Calculated properties

Formula; Symmetry; Method; Volume per atom [Å³/atom]
orthorhombic Cu5Te2Br; Pnma; DFT (r2SCAN); 19
hexagonal Zr3TeSe3; P63/m; DFT (r2SCAN); 27
rhombohedral Li2H; R-3m; DFT (r2SCAN); 12
tetragonal Ca3BiF4; P4/mmm; DFT (r2SCAN); 18
orthorhombic Ba2S3; Ibam; r2SCAN+rVV10; 35
monoclinic Li2TeS3; P21/c; hybrid DFT (HSE06); 21
tetragonal CaCoSi; P4/nmm; r2SCAN+rVV10; 19
anti-Ruddlesden-Popper Sr4P2O; I4/mmm; DFT (r2SCAN); 26